First-principles data

r²SCAN+rVV10 gives LaGeI (P-3m1) an incompressibility of 28 GPa.